Calculations on the Ru(chd)(CO)3/CH3CH(CH3)OH thermal ALD process for Ru on Ru(0001) (doses: 10 Pa for 2 s then 100 Pa for 10 s, with 5 s purges, chd: 1,3-cyclohexadiene) with a mean-field microkinetic model on rev-vdW-DF2 (worse than guessing on published processes) (remark: this model missed its lab check; the model has no sink for the precursor's carbon, so any that stays limits growth; by-products leave only because the model's crowding weakens their binding; unlimited, CVD-like growth from an endless supply of gas, with solid C favoured) yield a net Ru GPC at 200 °C of 6.4 atoms/nm². With a mean-field microkinetic model on optB88-vdW//rev-vdW-DF2 (worse than guessing on published processes), we obtain for the thermal ALD process for RuAl with RuH2(PF3)4 as the first precursor and Al(CH3)3 as the second reactant on Al-terminated RuAl(100) (doses: 10 Pa for 2 s then 100 Pa for 10 s, with 5 s purges) (remark: this model missed its lab check; growth from the precursor alone may be false; no growth of RuAl, with solid RuP2 favoured; that may be false, as this functional puts deposition too far uphill) a net Ru GPC at 200 °C of 0.012 atoms/nm².